Computed values

Ge3O4 (#55), at 600 K
functional: DFT (r2SCAN)
phonon frequency below which 50% of the heat is carried for a grain size of 100 nm: 89 cm^-1
phonon frequency below which 90% of the heat is carried for a grain size of 100 nm: 260 cm^-1

tusionite (MnSn(BO3)2), at 600 K
functional: r2SCAN+U
phonon frequency below which 50% of the heat is carried for a grain size of 100 nm: 101 cm^-1
phonon frequency below which 90% of the heat is carried for a grain size of 100 nm: 257 cm^-1